Formula; Space group; Case; Theory; Computed band gap [eV]; measured
Ti2Nb3VN6; Cm; -3% biaxial strain in the (001) plane; DFT (r2SCAN); 0.0; -
LaYPt4Ge4; P4mm, #99; -; DFT (r2SCAN); 0.0; -
WO3; Pm-3m; +1% biaxial strain in the (001) plane; hybrid DFT (HSE06); 1.5; unstrained WO3 (γ, monoclinic I): band gap 2.6 eV (298 K)
Sn3SSeTe; C2, #5; C2 atomic arrangement with 71% mixed pairs; DFT (PBE); 0.0; -
Li2RhScO4; P-3m1, #164; -; hybrid DFT (HSE06); 2.9; -
BiSbTe3; -; 2D sheet, under an in-plane biaxial strain of +0.75%; GLLB-SC; 1.4; -
Ga7Te10; R32, #155; +1.2% [1-100] uniaxial strain; HSE06@PBE; 1.6; -
MoSeTe; P-6m2, #187; (0001) biaxial strain, ε_∥ = +1.5%, ε_⊥ = 0; hybrid DFT (HSE06); 0.8; -